Computed values

Calculations on CaAu$_3$Ni$_2$ in P6/mmm, No. 191 with r2SCAN+rVV10 (remark: doubtful: the cells may be in different spin or electronic states, so their differences needn't come from the stated change) yield a mean density of states in a window of roughly ±0.2 eV centred on E$_F$ of 0.489 states/eV per atom.
Calculations on BaLi$_4$Bi$_2$ in R-3m, No. 166 with DFT-LDA yield a direction-averaged hole mass m$_h$ (harmonic mean) of 0.181 m_0.
With GGA-PBEsol, we obtain for HfO2 in I41/amd (on the lattice of AmO2) a mean NN distance of 2.170 Å and a ⟨d⟩ from the Hf site to its 6 NNs of 2.192 Å.
With r²SCAN, we obtain for HgZn$_2$S$_2$Se in P3m1, No. 156 a calculated band gap of 0.46 eV.
With GGA-PBEsol, we obtain for Hf$_6$RhIn$_2$ in P-62m, No. 189 a mean density of states in a window of roughly ±0.2 eV centred on E$_F$ of 1.092 states/eV per atom.
With TASK, we obtain for Rb$_2$LiAuH$_6$ in I4/mmm, No. 139 a calculated E$_g$ (direct) of 3.495 eV.
Calculations on V$_4$MoIr$_5$ in P4/mmm, No. 123 with MACE-MPA-0 (machine-learned potential) yield an E$_f$ of -0.45 eV per atom.
With r2SCAN+rVV10, we obtain for C$_4$H$_8$N$_{10}$O$_8$ in P-1, No. 2 (biaxially strained by +0.8% in the (010) plane) (remark: doubtful) a conduction-band effective mass of 4.26 m_0.
With WC, we obtain for MoInO$_4$ in Cmmm, No. 65 a magnetic moment of 0.17 μB/atom.
With PET-MAD-S 1.6 (machine-learned potential), we obtain for Cu3SbTe4 in C2/m a lowest zone-center optical phonon frequency (negative if imaginary) of 24.37 cm-1.
Calculations on Ag2InSn in P21/m with HSE (remark: doubtful: it relaxed to a cell whose proportions differ from the given one's by over 8%) yield an E$_f$ of 0.04 eV per atom.
Calculations on Ca2Ni4AgBi3 in P-4m2 with r²SCAN yield a mean density of states in a window of roughly ±0.2 eV centred on E$_F$ of 0.536 states/eV per atom.